{"formula": "Zn2Cd2Te3Se (101)", "sg": "C2", "xc": "DFT-r2SCAN", "ionization energy [eV]": 5.60}
{"formula": "pucherite (bismuth vanadate)", "case": "(010) facet", "xc": "r2SCAN+rVV10", "ionization energy [eV]": 7.66}
{"formula": "CsCl-type cesium auride (110)", "xc": "DFT-r2SCAN", "ionization energy [eV]": 3.84, "measured": "CsAu (Pm-3m): ionisation energy = 4 eV (photoemission threshold)"}
{"formula": "ZnCu2SiSe2S2 (100)", "sg": "C2", "xc": "DFT-r2SCAN", "ionization energy [eV]": 4.87}
{"formula": "HfGeTe3 (001)", "sg": "Pnma", "xc": "r2SCAN+rVV10", "ionization energy [eV]": 4.78}
{"formula": "Ba3BO3As (10-12)", "sg": "P63/mmc", "xc": "DFT-r2SCAN", "ionization energy [eV]": 1.92}
{"formula": "nickel niobium oxide (Ni4Nb2O9)", "sg": "P-3c1", "case": "(10-12) facet", "xc": "r2SCAN+U", "ionization energy [eV]": 6.61}
{"formula": "indium aluminum antimonide (In3AlSb4)", "sg": "P-43m", "case": "(100) facet", "xc": "r2SCAN+rVV10", "ionization energy [eV]": 4.41}
{"formula": "hexagonal gallium telluride (0001)", "sg": "P63/mmc", "xc": "r2SCAN+rVV10", "ionization energy [eV]": 5.15, "measured": "GaTe (C2/m): ionisation energy = 4.95 eV"}
{"formula": "mercury beryllium sulfide (HgBeS2)", "sg": "I-42d", "case": "(102) facet", "xc": "DFT-r2SCAN", "ionization energy [eV]": 6.32}
{"formula": "copper aluminum sulfide (CuAl5S8)", "sg": "P-42m", "case": "(001) facet", "xc": "DFT-r2SCAN", "ionization energy [eV]": 6.03}
{"formula": "Na2HgS2", "sg": "P21/c", "case": "(100) surface", "xc": "r2SCAN+rVV10", "ionization energy [eV]": 4.32}